HCHO* dissociation to CH2* + O* on PF3/Rh(111) with 3.0 PF3 species/nm², 1.01 nm² cell / rev-vdW-DF2 / C-O distance in the transition state (breaking bond): 2.10 Å / magnitude of the transition state's imaginary frequency (rigid slab): 407 cm-1 / net Bader charge on the adsorbate in the transition state: -0.66 e / zero-point correction to the forward barrier: -0.08 eV